DFT results

Calculations on an O atom (bonded to 2 In and 1 Ga; 3.77 Å from the defect) at an O vacancy (charge 0; the missing O was bonded to 2 In and 2 Ga; nearest metals Ga at 1.6 Å, Ga at 1.7 Å, In at 2.6 Å, In at 2.8 Å and Ga at 3.4 Å) in In-Ga-O in the amorphous phase (In:Ga at. ratio 2:1) with LAK on r2SCAN geometries (remark: such values missed their lab check; a learned potential made the glass; includes a lasting rearrangement of the glass) yield a ¹⁷O QCC (C_Q) of 4.81 MHz. With r²SCAN, we obtain for an O atom (bonded to 1 Ga and 3 Zn; 3.25 Å from the defect) at an O vacancy holding one H (charge +1; as H on metal; the missing O was bonded to 3 In; nearest metals In at 2.1 Å, In at 2.2 Å, In at 2.6 Å, Ga at 2.7 Å and Ga at 3.2 Å) in amorphous 2:1:3 indium-gallium-zinc oxide (remark: such values missed their lab check; a learned potential made the glass; the sign means little, as η is near 1) a ¹⁷O QCC (C_Q) of 1.37 MHz and an electric field gradient asymmetry parameter of 0.92. Calculations on an O atom (bonded to 4 In; 3.38 Å from the defect) at an O vacancy with one H 2.3 Å away (charge -1; as H on metal; the missing O was bonded to 3 In; the metals nearest to the vacant site are In at 1.3 Å, In at 2.0 Å, In at 2.5 Å, In at 3.7 Å and In at 3.8 Å) in In-Ga-O in the amorphous phase (In:Ga at. ratio 3:1) with LAK on r2SCAN geometries (remark: such values missed their lab check; a learned potential made the glass; the structure isn't a minimum in HSE06; it may ionize in a larger cell; metals trap two of the electrons, and in HSE06 such forms are almost never as stable as charge +1) yield a ¹⁷O QCC (C_Q) of 1.23 MHz. Calculations on an O atom (bonded to 3 In and 1 Zn; 3.07 Å from the defect) at an O vacancy holding one H (charge +1; as H on metal; the missing O was bonded to 2 In and 2 Zn; nearest metals Zn at 1.9 Å, Zn at 1.9 Å, In at 2.1 Å, In at 2.5 Å and Zn at 3.7 Å) in amorphous 3:1:1 indium-gallium-zinc oxide with LAK on r2SCAN geometries (remark: such values missed their lab check; a learned potential made the glass) yield a ¹⁷O QCC (C_Q) of 0.98 MHz. With r²SCAN, we obtain for an O atom (bonded to 1 In and 2 Ga; 3.24 Å from the defect) at interstitial H (charge -1; as H on metal; nearest metals Ga at 1.8 Å, In at 2.0 Å, In at 2.7 Å, Ga at 3.2 Å and In at 3.4 Å) in amorphous In-Ga oxide (In:Ga = 1:2) (remark: such values missed their lab check; a learned potential made the glass; usually not the lowest form at this charge) a ¹⁷O QCC (C_Q) of -5.24 MHz and an electric field gradient asymmetry parameter of 0.89. With r²SCAN, we obtain for an O atom (bonded to 4 In; 2.97 Å from the defect) at an O vacancy holding one H (charge +1; as H on metal; the missing O was bonded to 2 In and 2 Zn; nearest metals Zn at 1.9 Å, Zn at 2.0 Å, In at 2.2 Å, In at 2.4 Å and Ga at 3.3 Å) in amorphous In-Ga-Zn oxide (In:Ga:Zn = 5:1:3) (remark: such values missed their lab check; a learned potential made the glass) a ¹⁷O QCC (C_Q) of 2.73 MHz and an electric field gradient asymmetry parameter of 0.59. Calculations on an O atom (bonded to 3 Ga; 1.67 Å from the defect) at interstitial H (charge -1; as a hydroxyl; nearest metals Ga at 2.3 Å, Ga at 2.4 Å, Ga at 2.6 Å, Ga at 2.7 Å and Ga at 2.8 Å) in amorphous 1:4:1 indium-gallium-zinc oxide with r²SCAN (remark: such values missed their lab check; a learned potential made the glass; metals trap two of the electrons, and in HSE06 such forms are almost never as stable as charge +1; includes a lasting rearrangement of the glass) yield a ¹⁷O QCC (C_Q) of 4.13 MHz and an electric field gradient asymmetry parameter of 0.22. With LAK on r2SCAN geometries, we obtain for an O atom (bonded to 3 In and 1 Zn; 3.04 Å from the defect) at an O vacancy holding one H (charge +1; as H on metal; the missing O was bonded to 3 In and 1 Zn; nearest metals In at 2.3 Å, In at 2.4 Å, In at 2.4 Å, Zn at 2.7 Å and In at 2.9 Å) in amorphous In-Zn oxide (In:Zn = 2:1) (remark: such values missed their lab check; a learned potential made the glass; the structure isn't a minimum in HSE06; includes a lasting rearrangement of the glass) a ¹⁷O QCC (C_Q) of -1.08 MHz. Calculations on an O atom (bonded to 2 In and 1 Ga; 3.14 Å from the defect) at an O vacancy with one H 2.8 Å away (charge -1; as H on metal; the missing O was bonded to 4 In; the metals nearest to the vacant site are In at 1.7 Å, In at 2.0 Å, In at 2.2 Å, In at 2.4 Å and Ga at 3.4 Å) in amorphous 3:2:1 indium-gallium-zinc oxide with r²SCAN (remark: such values missed their lab check; a learned potential made the glass; it may ionize in a larger cell; metals trap two of the electrons, and in HSE06 such forms are almost never as stable as charge +1) yield a ¹⁷O QCC (C_Q) of 4.85 MHz and an electric field gradient asymmetry parameter of 0.40. Calculations on an O atom (bonded to 2 In, 1 Ga and 1 Zn; 2.69 Å from the defect) at interstitial H (charge +1; as a hydroxyl; nearest metals In at 2.7 Å, Zn at 2.7 Å, Zn at 2.8 Å, In at 2.8 Å and In at 2.9 Å) in amorphous 4:1:1 indium-gallium-zinc oxide with HSE06 on r2SCAN geometries (remark: such values missed their lab check; a learned potential made the glass) yield a ¹⁷O QCC (C_Q) of -3.23 MHz. With HSE06 on r2SCAN geometries, we obtain for an O atom (bonded to 1 In and 3 Zn; 3.14 Å from the defect) at an O vacancy (charge 0; the missing O was bonded to 3 In and 1 Zn; nearest metals Zn at 1.6 Å, In at 2.0 Å, In at 2.0 Å, In at 2.9 Å and In at 3.1 Å) in amorphous In-Zn oxide (In:Zn = 1:1) (remark: such values missed their lab check; a learned potential made the glass) a ¹⁷O QCC (C_Q) of -1.32 MHz. Calculations on an O atom (bonded to 3 Ga; 3.18 Å from the defect) at an O vacancy (charge +2; the missing O was bonded to 3 Ga; nearest metals Ga at 1.6 Å, Ga at 2.4 Å, Ga at 3.1 Å, In at 3.3 Å and Ga at 3.6 Å) in In-Ga-O in the amorphous phase (In:Ga at. ratio 1:5) with r²SCAN (remark: such values missed their lab check; a learned potential made the glass; includes a lasting rearrangement of the glass) yield a ¹⁷O QCC (C_Q) of 5.60 MHz and an electric field gradient asymmetry parameter of 0.57. With r²SCAN, we obtain for an O atom (bonded to 1 Ga and 3 Zn; 3.98 Å from the defect) at an O vacancy holding two H (charge 0; as two H on metals; the missing O was bonded to 2 Ga and 1 Zn; nearest metals Ga at 1.7 Å, Ga at 2.9 Å, Ga at 3.1 Å, Zn at 3.6 Å and Ga at 3.7 Å) in Ga-Zn-O in the amorphous phase (Ga:Zn at. ratio 1:1) (remark: such values missed their lab check; a learned potential made the glass; includes a lasting rearrangement of the glass) a ¹⁷O QCC (C_Q) of 2.97 MHz and an electric field gradient asymmetry parameter of 0.72. With LAK on r2SCAN geometries, we obtain for an O atom (bonded to 2 Ga and 1 Zn; 3.22 Å from the defect) at an O vacancy (charge +2; the missing O was bonded to 2 Ga and 2 Zn; nearest metals Ga at 2.2 Å, Ga at 2.4 Å, Zn at 2.5 Å, Zn at 2.8 Å and Ga at 3.4 Å) in Ga-Zn-O in the amorphous phase (Ga:Zn at. ratio 5:1) (remark: such values missed their lab check; a learned potential made the glass) a ¹⁷O QCC (C_Q) of 4.44 MHz. With HSE06 on r2SCAN geometries, we obtain for an O atom (bonded to 4 In; 3.29 Å from the defect) at interstitial H (charge +1; as a hydroxyl; nearest metals Zn at 2.5 Å, In at 2.8 Å, In at 2.9 Å, In at 2.9 Å and In at 3.0 Å) in amorphous 10:1:1 indium-gallium-zinc oxide (remark: such values missed their lab check; a learned potential made the glass; the sign means little, as η is near 1) a ¹⁷O QCC (C_Q) of 1.47 MHz. Calculations on an O atom (bonded to 2 Ga and 1 Zn; 2.51 Å from the defect) at an O vacancy holding one H (charge -1; as H on metal; the missing O was bonded to 1 Ga and 3 Zn; nearest metals Ga at 1.6 Å, Zn at 1.8 Å, Zn at 2.1 Å, Zn at 2.7 Å and Ga at 3.2 Å) in Ga-Zn-O in the amorphous phase (Ga:Zn at. ratio 1:5) with HSE06 on r2SCAN geometries (remark: such values missed their lab check; a learned potential made the glass; metals trap two of the electrons, and in HSE06 such forms are almost never as stable as charge +1) yield a ¹⁷O QCC (C_Q) of 5.22 MHz. With r2SCAN with semicore states, we obtain for an O atom (bonded to 1 In, 1 Ga and 2 Zn at 1.90 to 2.28 Å) in amorphous 5:1:6 indium-gallium-zinc oxide (defect-free, melt-quenched sample 5) (remark: such values missed their lab check; a learned potential made the glass; the sign means little, as η is near 1) a ¹⁷O QCC (C_Q) of 1.87 MHz. Calculations on an O atom (bonded to 4 Zn; 3.61 Å from the defect) at interstitial H (charge -1; as a hydroxyl; nearest metals Zn at 2.3 Å, Zn at 2.5 Å, Zn at 2.5 Å, Zn at 2.6 Å and Ga at 2.9 Å) in amorphous 1:1:4 indium-gallium-zinc oxide with r²SCAN (remark: such values missed their lab check; a learned potential made the glass; it may ionize in a larger cell; metals trap two of the electrons, and in HSE06 such forms are almost never as stable as charge +1; includes a lasting rearrangement of the glass) yield a ¹⁷O QCC (C_Q) of -1.60 MHz and an electric field gradient asymmetry parameter of 0.31. With HSE06 on r2SCAN geometries, we obtain for an O atom (bonded to 2 Ga and 1 Zn; 3.27 Å from the defect) at an O vacancy (charge +2; the missing O was bonded to 2 Ga and 1 Zn; nearest metals Ga at 2.0 Å, Ga at 2.4 Å, Zn at 2.9 Å, Ga at 3.0 Å and Zn at 3.7 Å) in Ga-Zn-O in the amorphous phase (Ga:Zn at. ratio 2:1) (remark: such values missed their lab check; a learned potential made the glass; includes a lasting rearrangement of the glass) a ¹⁷O QCC (C_Q) of 4.60 MHz. Calculations on an O atom (bonded to 1 In, 1 Ga and 2 Zn; 2.99 Å from the defect) at interstitial H (charge +1; as a hydroxyl; nearest metals Zn at 2.4 Å, Zn at 2.4 Å, Zn at 2.5 Å, In at 2.7 Å and Zn at 2.8 Å) in amorphous 1:1:2 indium-gallium-zinc oxide with LAK on r2SCAN geometries (remark: such values missed their lab check; a learned potential made the glass; includes a lasting rearrangement of the glass; the sign means little, as η is near 1) yield a ¹⁷O QCC (C_Q) of 1.37 MHz. With HSE06 on r2SCAN geometries, we obtain for an O atom (bonded to 1 Ga and 3 Zn; 3.21 Å from the defect) at interstitial H (charge +1; as a hydroxyl; nearest metals Ga at 2.4 Å, Zn at 2.4 Å, Ga at 2.9 Å, Zn at 3.0 Å and In at 3.3 Å) in amorphous 2:1:2 indium-gallium-zinc oxide (remark: such values missed their lab check; a learned potential made the glass) a ¹⁷O QCC (C_Q) of 4.07 MHz. Calculations on an O atom (bonded to 2 In and 1 Ga; 2.59 Å from the defect) at an O vacancy holding one H (charge -1; as H on metal; the missing O was bonded to 2 In and 2 Ga; nearest metals Ga at 1.9 Å, In at 2.1 Å, In at 2.2 Å, Ga at 2.3 Å and Ga at 3.6 Å) in In-Ga-O in the amorphous phase (In:Ga at. ratio 1:1) with r²SCAN (remark: such values missed their lab check; a learned potential made the glass; metals trap two of the electrons, and in HSE06 such forms are almost never as stable as charge +1) yield a ¹⁷O QCC (C_Q) of 5.47 MHz and an electric field gradient asymmetry parameter of 0.21. With HSE06 on r2SCAN geometries, we obtain for an O atom (bonded to 2 In and 1 Zn; to 2 In and 2 Zn without the defect; 2.81 Å from the defect) at interstitial H (charge -1; as a hydroxyl; nearest metals In at 2.4 Å, In at 2.7 Å, In at 2.8 Å, In at 2.8 Å and Zn at 3.2 Å) in In-Zn-O in the amorphous phase (In:Zn at. ratio 5:1) (remark: such values missed their lab check; a learned potential made the glass; it may ionize in a larger cell; metals trap two of the electrons, and in HSE06 such forms are almost never as stable as charge +1; includes a lasting rearrangement of the glass) a ¹⁷O QCC (C_Q) of 3.55 MHz. Calculations on an O atom (bonded to 1 In and 2 Ga at 1.81 to 2.20 Å) in amorphous 2:3:1 indium-gallium-zinc oxide (defect-free, melt-quenched sample 4) with r2SCAN with semicore states (remark: such values missed their lab check; a learned potential made the glass) yield a ¹⁷O QCC (C_Q) of 5.50 MHz.